compound, symmetry, system, theory, result, experiment
Sr4PbS5, I4/mmm, "(100) surface, 4.2 Å film", HSE06, E_vac − E_CBM 2.04 eV, -
Ba2ZnO3, C2/c, "As substituting for O (site 1 of 4), 1 in 12", PBEsol, substitution energy 4.84 eV, -
IrN2 (iridium nitride), "P21/c, monoclinic", "tellurium-for-iridium substitution, 1 out of 16", PBEsol, substitution energy 3.49 eV, -
AgCuS (silver copper sulfide), "Pnma, orthorhombic", "(100) facet, 11.9 Å slab", PBEsol, surface energy 0.69 J m-2, -
Ru-Rh-Co compound Ru3Rh4Co7, "P3m1, trigonal", -, PBEsol, density of states N(E) averaged over approximately EF ± 0.4 eV 1.141 states/eV per atom; electron spin polarization in an energy window around EF -11.73 %; maximum site-projected spin moment 1.749 Bohr magnetons, -
Bi3Sb3S2Te7, P1, "sheet, 1 layer", r²SCAN+D3(BJ), formation energy per atom -0.15 eV atom⁻¹, -
CsAu3S2 (cesium gold sulfide), "P-3m1, trigonal", "chlorine-for-sulfur substitution, 1 out of 12", PBEsol, substitution energy 0.68 eV, -
Rh-Ni compound Rh3Ni, "Pm-3m, cubic", "platinum-for-nickel substitution, 1 out of 8", r2SCAN, unit-cell parameter a 3.759 angstrom; mean dopant–neighbour distance over the 12 closest atoms 2.692 angstrom; relative change in mean atomic volume 1.128 %, -
In1 N1 O1 Zn1, "Pca21, orthorhombic", -, PBEsol, formation energy per atom -0.70 eV atom⁻¹, -
corundum-type V2O3(10-11) surface, -, 4.0 Å slab, r²SCAN+D3(BJ), net magnetic moment μ 0.40 μB/atom, -
W-Pd compound WPd8, "I4/mmm, tetragonal", "(110) facet, 5.8 Å slab", EAM (force field), surface energy 1.35 J m-2, -
SrBiO3, -, "(11-20) film, about 12 Å thick (on the ordered crystal's own axes), with Se for the outermost O", HISS, E_vac − E_CBM 5.03 eV, -
As5 Bi2 Sb1 Te6, "Pm, monoclinic", -, r2SCAN, formation energy per atom -0.02 eV atom⁻¹, -
Al5 As3 In1 Sb3, "P3m1, trigonal", "silicon-for-indium substitution, 1 out of 4", r2SCAN, unit-cell parameter a 4.244 angstrom; c 20.66 angstrom; mean dopant–neighbour distance over the 4 closest atoms 2.428 angstrom; relative change in mean atomic volume -0.813 %, -
B1 La1 N1 Pt1(100) surface, "P4/nmm, tetragonal", 9.5 Å slab, PBEsol, calculated E_gap 0.00 eV, "bulk B1 La1 N1 Pt1 (P4/nmm): band gap = 0 eV (a metal, no gap)"
Li2TiO3 (lithium titanium oxide), "C2/c, monoclinic", -, HSE06, calculated largest gap near EF 4.055 eV; calculated HOMO-LUMO gap 4.055 eV, -